CsSrBi [Pnma, #62] | HSE06 with spin-orbit coupling | calculated bandgap 1.16 eV
LiZrNTe [P3m1, #156] | hybrid DFT (HSE06) | calculated bandgap 0.00 eV